DFT results

## Ta4Ir4Sr7KO24 (space group P-4), neutral vacant oxygen site
r2SCAN meta-GGA results
net magnetic moment of the vacancy supercell relative to the pristine supercell: 1.1 μB

## Ti2ScN3 (space group Immm), neutral vacant nitrogen site
r2SCAN meta-GGA results
net magnetic moment of the vacancy supercell relative to the pristine supercell: 0.00 μB